When Ga2In2S3Se [#156] is calculated with rVV10, the bulk modulus is 32 GPa.